CuGeAsS (P3m1) was studied in r2SCAN+rVV10, where its net magnetic moment equals 0.0 μB per atom.
Within r2SCAN+U+rVV10, monoclinic CuGa<sub>2</sub>Se<sub>4</sub>O<sub>12</sub> (P2<sub>1</sub>/c) is found to have a volume of 13 Å³ per atom.
Within r²SCAN, orthorhombic Zr<sub>7</sub>Hf (Immm) is found to have a density of 7.34 g/cm³, an energy above competing phases of 36 meV/atom, a cohesive energy of 5.75 eV/atom and a states at Fermi level of 1.01 per eV per atom.
Ca2NiAl4Ge2 (I4/mmm) was studied in r²SCAN, where its density equals 3.83 g/cm³, its energy above competing phases equals -36 meV/atom, its cohesive energy equals 4.04 eV/atom and its states at Fermi level equals 0.29 per eV per atom.
tetragonal SnTiSc (P4/nmm) was studied in r2SCAN+rVV10, where its largest atomic moment equals 0.80 μB, its magnetisation equals 0.00 T, its size of the spin polarisation at Fermi level equals 0.00 % and its lead of parallel spins over the best other order equals -5 meV per magnetic atom.
Within r2SCAN, harmonic, monoclinic BiYO<sub>4</sub> (P2/c) is found to have a lowest optical phonon at Γ (negative if imaginary) by r2SCAN of 85 cm⁻¹, a highest phonon at Γ without the LO shift by r2SCAN of 635 cm⁻¹, a lowest phonon among the waves that double the cell (negative if imaginary) by r2SCAN of 45 cm⁻¹, a most imaginary phonon (negative, or 0 if there is none) by r2SCAN of 0 cm⁻¹, a top of the phonon spectrum by r2SCAN of 662 cm⁻¹ and a mean phonon frequency by r2SCAN of 326 cm⁻¹.
Within strained cells' levels (r2SCAN, without spin-orbit coupling), TiGeO4 (Cmmm) is found to have a holes' deformation potential of 0.7 eV.
Within r²SCAN, triclinic Pt<sub>7</sub>Ni<sub>4</sub> (P-1) is found to have a bulk modulus of 228 GPa.